| compound | system | theory | remark | Ga 2p core-level shift (CLS) from the mean Ga binding energy in the pristine film [eV] |
|---|---|---|---|---|
| InGaZnO<sub>4</sub> in a low-density amorphous state at 5.53 g/cm³ | Ga atom (with a share of the trapped electrons; neighbours O at 1.87, 1.87 and 1.93 Å; nearest metal In at 2.59 Å; 1.82 Å from the defect) at an O vacancy (charge 0; the missing O was bonded to 3 In and 1 Ga; nearest metals In at 1.5 Å, Ga at 1.8 Å, In at 2.6 Å, In at 2.7 Å and Ga at 3.2 Å) | r²SCAN ΔSCF | not checked against measurements; a learned potential made the glass; includes a lasting rearrangement of the glass | -0.31 |